First-principles data

| crystal | system | theory | remark | WF [eV] |
|---|---|---|---|---|
| tungsten diselenide | neutral W_Se in a sheet, 36 atoms/cell | PBE | doubtful | 4.2 |